- HfMoNi6 (P-6m2): PET-OMat-S (machine-learned potential) frequency of the lowest Γ-point optical mode (negative values denote imaginary frequencies) 106.5 cm-1
- GaAlP2 (P-4m2): r2SCAN meta-GGA frequency of the lowest Γ-point optical mode (negative values denote imaginary frequencies) 101.5 cm-1, mean κ_lat (T = 300 K) 47.59 W/(m K), lattice thermal conductivity perpendicular to the c axis at 300 K 53.62 W/(m K), κL along the c axis at 300 K 35.52 W/(m K), mean κ_lat of the monoisotopic crystal at T = 300 K 49.03 W/(m K)